compound & space group & case & functional & remark & result \\
\hline
ordered CdSe₀.₇₅S₀.₂₅ & P-43m, no. 215 & - & HSE06@PBE & - & calculated band gap Eg 1.4 eV \\
BeCd2HgSe4 & Pmm2 & - & PBEsol & - & lattice constant a 4.096 Å; unit cell dimension b 8.259 Å; c lattice constant 5.929 Å; mass density 6.213 g/cm³; nearest-neighbor distance averaged over all atoms 2.438 Å \\
ordered Sc₀.₇₅Al₀.₂₅N & C2/m, no. 12 & [100]–[010] shear strain: +4.5% & PBE & - & nearest-neighbor distance averaged over all atoms 2.129 Å; minimum distance from Al to its nearest neighbors 2.073 Å; longest center-to-vertex distance in the Al coordination polyhedron 2.203 Å \\
TaBiCs₄H₁₂ & P-3m1, no. 164 & - & PW91 & - & formation enthalpy 0.0 eV per atom \\
ordered InP₀.₅As₀.₅ & P-4m2, no. 115 & biaxially strained by +2.4% in the (001) plane, cell otherwise fixed & PBEsol & - & strain energy 11.75 meV/atom; mean in-plane stress σ∥ (positive = tensile) 2.830 GPa \\
Y₂TiGe₂ & P4/mbm, no. 127 & - & PBE & - & formation enthalpy -0.7 eV per atom \\
MgSiN₂ & R3m, no. 160 & - & PBEsol & - & min. optical phonon freq. at Γ (imag. as negative) 198.0 1/cm; direction-averaged optical dielectric constant 4.830; long-wavelength refractive index n∞ averaged over polarisation directions 2.198 \\
TiMnO₃-II & - & under 2.5 GPa & PBEsol & doubtful & harmonic mean of the directional hole effective masses 3.680 mₑ \\